A neutral vacant Al site (VAl) (4-fold site) in tetragonal BaAgAl3 in I4mm (25-atom supercell, elemental reference states) was studied in DFT (PBEsol), where its formation energy equals 1.21 eV.
Within SevenNet-0 (machine-learned potential), a neutral vacant Te site (VTe) (site 2 of 3) in trigonal HfZr2Se3Te3 in P3m1 (36-atom supercell, elemental reference states) (remark: doubtful: it includes the strain energy of another functional's geometry) is found to have a formation energy of 1.98 eV.
A neutral H interstitial in Ba2CuTeO6 in I4/mmm (30-atom cell, from the pure elements) was studied in DFT (r2SCAN) (remark: doubtful: it includes the strain energy of another functional's geometry), where its formation energy equals -0.12 eV.
A neutral W-on-Li antisite (WLi) in trigonal Li2WF6 in P-31m (27-atom supercell, elemental reference states) was studied in rVV10 (remark: doubtful: it includes the strain energy of another functional's geometry), where its formation energy equals 9.13 eV.
A neutral Li interstitial in CsMnTe2 in P-1 (32-atom cell, from the pure elements) was studied in N12 (remark: doubtful: it includes the strain energy of another functional's geometry), where its formation energy equals -0.38 eV.
A neutral As-on-Sb antisite (AsSb) (site 2 of 3) in rhombohedral Al5As2Sb3 in R3m (40-atom supercell, elemental reference states) was studied in r²SCAN+D3(BJ)-ATM, where its formation energy equals -0.72 eV.
Within hybrid DFT (HSE06), a neutral Pd-on-Ag antisite in NbPd9Ag2 in P4/mmm (24-atom cell, from the pure elements) (remark: doubtful: it includes the strain energy of another functional's geometry) is found to have a formation energy of 0.01 eV.
Within BEEF-vdW, a neutral Ga self-interstitial (Ga_{i}) in tetragonal AgHg2GaSe4 in I-42m (32-atom supercell, elemental reference states) (remark: doubtful: it includes the strain energy of another functional's geometry) is found to have a formation energy of 1.38 eV.
Within DFT (r2SCAN), a neutral vacant Al site (VAl) in tetragonal Ag2GaAlSe4 in I-4 (32-atom supercell, elemental reference states) is found to have a formation energy of 4.71 eV.
A neutral vacant Si site (VSi) (site 4 of 6) in orthorhombic Ge3Si6C in Imm2 (50-atom supercell, elemental reference states) was studied in PET-OMAD-S (machine-learned potential), where its formation energy equals 1.80 eV.
A neutral Al vacancy (site 2 of 2) in Ti8Al4C3N in P2/m (32-atom cell, from the pure elements) was studied in PET-OMat-S (machine-learned potential), where its formation energy equals 2.56 eV.
A neutral vacant Si site (VSi) (5-fold site) in tetragonal La2Ir4GeSi3 in P-4m2 (30-atom supercell, elemental reference states) was studied in DFT (PBEsol), where its formation energy equals 3.97 eV.